Simulation summary

r2SCAN predicts that Ba2HgSn [P4/mmm] has a density of electronic states g(E) within roughly 0.4 eV on either side of the Fermi level of 0.575 states/eV per atom.
optPBE-vdW gives CdAgCuAuSc₄ [R-3m] ((2+2) SL) a density of electronic states g(E) within roughly 0.4 eV on either side of the Fermi level of 0.976 states/eV per atom.